Computed values

[rev-vdW-DF2] a bilayer of PtSSe (S-Pt-Se from the bottom) on PtSSe (Se-Pt-S from the bottom) sliding from AcB CaB to AcB AbC stacking, sites lettered from the bottom, anions in capitals (remark: the same calculation in r2SCAN+rVV10 missed its lab check; sensitive to the choice of valence shells): width of a shear domain wall in the Frenkel–Kontorova model = 2.73 nm